With PET-OMat-S (machine-learned potential), we obtain for Co$_3$Tl$_2$O$_8$ in C2/m an elastic Debye temperature of 392.8 K.

Calculations on a Sc$_4$NS(010) slab in C2/m (5.0 Å film) with DFT-HSE06 yield a density of states within about 0.2 eV of the Fermi level of 0.695 states/eV per atom.